Simulation summary

| Compound | Space group | Case | Functional | Remark | Result | experimental value |
|---|---|---|---|---|---|---|
| ordered Hf0.5Zr0.5N | P-6m2 | tantalum-on-hafnium substitution (Ta_Hf), 25% Ta doping | HISS | - | density of states within about 0.4 eV of the Fermi level 0.210 states/eV per atom | - |
| Ge4Bi2TaNbO12 | P1 | - | rev-vdW-DF2 | - | hole mass (harmonic mean over directions) 0.788 m_e | - |
| Ni3ZnO7 | R-3 | N substituting for O (next to 3 Ni), 1 in 28 | r2SCAN+rVV10 | - | substitution energy 3.58 eV | - |
| copper zinc tin sulfide | I-4 | lutetium-on-tin substitution (Lu_Sn), substitution level 1/4 | AM05 | - | substitution energy -2.79 eV | - |
| IrHf6Sb2 | P31m | bismuth-on-antimony substitution (Bi_Sb), substitution level 1/6 | HSE12s | - | density of states within about 0.4 eV of the Fermi level 0.468 states/eV per atom | - |
| BaNi3 | R-3m | (11-20) surface, 8.1 Å film | HISS | doubtful: it includes the strain energy of another functional's geometry | surface energy 1.09 J/m2 | - |
| Sc3GaAl2N6 | Pm | - | HSE06 | - | calculated widest gap near the Fermi level 2.082 eV; calculated gap between filled and empty levels 2.082 eV | - |
| cubic perovskite KTO | - | - | vdW-DF-cx | - | longitudinal speed of sound in a polycrystal 7.323 km/s; transverse speed of sound in a polycrystal 4.309 km/s; elastic Debye temperature 608.0 K | Debye temperature = 594 K (cubic perovskite, from elastic constants) |
| Rh3FeSc4 | I4/mmm | - | PBEsol | - | density of states within about 0.2 eV of the Fermi level 0.373 states/eV per atom; shear modulus (Hill average) 67.23 GPa; Young's modulus (Hill average) 175.3 GPa; elastic constant C11 234.5 GPa; elastic constant C12 116.7 GPa; elastic constant C13 93.37 GPa | - |
| Zn2PN3 | Cmc21 | selenium-on-nitrogen substitution (Se_N) (next to 1 P), substitution level 1/18 | r2SCAN+D3(BJ) | - | substitution energy 4.13 eV | - |
| Ga8CoTb2 | P4/mmm | - | r²SCAN | not the ground state | density of states within about 0.4 eV of the Fermi level 0.474 states/eV per atom; spin polarisation near the Fermi level -34.08 %; largest spin moment on one atom 6.023 μB | - |
| VNi2Ru2Si3 | P-4m2 | - | PET-OMat-S (machine-learned potential) | - | volume 12.4 Å³/atom | - |